Calculated properties

Mg4PdZn (C2/m), (100) surface, 10.0 Å film / GGA-PBE / mean nearest-neighbour distance: 2.775 angstrom / film thickness (nucleus to nucleus): 8.227 angstrom / min. internuclear distance: 2.750 angstrom
KHg2 (Imma), (110) surface, 4.3 Å film / GGA-PBEsol / surface formation energy: 0.33 J m-2
WMoS<sub>2</sub>Se<sub>2</sub> (Cm, #8) / GLLB-SC / electron effective mass m*: 0.59 mₑ
(001) rocksalt ZnO surface, 19.2 Å film / GGA-PBEsol / electron affinity (EA): 4.35 eV; vs experimental value: ZnO (P63mc): electron affinity 4.35 eV (approximate)
In<sub>2</sub>TeS (P3m1, #156) / PBE+D3(BJ) / G<sub>H</sub>: 13.98 GPa / E<sub>VRH</sub>: 35.65 GPa / single-crystal elastic constant C11: 58.33 GPa / single-crystal elastic constant C12: 19.49 GPa / single-crystal elastic constant C13: 14.46 GPa / single-crystal elastic constant C33: 33.88 GPa
(10-10) wurtzite AlN surface, 10.8 Å film / PBE+D3(BJ) / calculated lowest direct band-gap energy E<sub>dir</sub>: 2.771 eV; vs experimental value: bulk AlN (wurtzite, P63mc): band gap 6.2 eV (300 K, direct)
TiMoC<sub>2</sub> (R-3m, #166) / LDA (remark: doubtful: it includes the strain energy of another functional's geometry) / heat of formation: -0.52 eV per atom
BaCu2B2O6 (I4/mcm) / GGA-PBE (remark: not the ground state) / ρ: 4.039 g/cm³ / mean nearest-neighbour distance: 1.616 angstrom / lattice constant a: 9.192 angstrom / c: 7.436 angstrom / average bond length from Ba to its 8 closest atoms: 2.802 angstrom
K4Sb3 (Cmcm) / PET-MAD-S 1.6 (machine-learned potential) / mean atomic volume: 40.0 Å³/atom
zincblende SiC / HSE06@PBE / calculated band gap: 2.26 eV; vs experimental value: band gap 2.39 eV (3C, 298 K)
(100) Ti<sub>2</sub>SeS surface (Imm2, #44), 10.0 Å film / r²SCAN (remark: doubtful: it includes the strain energy of another functional's geometry) / surface formation energy: 1.45 J m-2
MgSn<sub>3</sub>O<sub>4</sub>, two-dimensional structure / SCAN (remark: doubtful) / electron affinity (EA): 2.75 eV